When the etch step (*Si)SiF3 + F(g) → *Si• + SiF4(g) (F• breaking the last Si-Si back bond; once the site has reacted with 2 F2) on Si(111), with one F on each top Si atom (1.15 nm² cell) is calculated with rev-vdW-DF2//r2SCAN+rVV10 (remark: r2SCAN+rVV10 missed its lab check on barriers; an adsorbed atom starts beneath the surface; its electronic state is in doubt; no saddle was found; semilocal DFT tends to lower or remove radicals' barriers), the overall energy barrier, desorption included (largest energy rise from any state to any later state) is 0.29 eV. We ran RPBE//r2SCAN+rVV10 on the reaction O-MoCl4* + AlEt3 → O-MoEtCl3* + AlEt2Cl (ligand swap with a co-reactant; following O-H* + MoCl5 → O-MoCl4* + HCl; the grafted Mo is bonded to one O of the surface) on low-cristobalite SiO₂(101) with 4.9 single silanol groups per square nanometre (cell cross-section 1.63 nm² parallel to the surface) (remark: not checked against measurements; no saddle was found; the barrier from the intact adsorbed state is unknown) and found that its overall activation energy, largest rise from any state to a later one, with desorption included is 0.00 eV.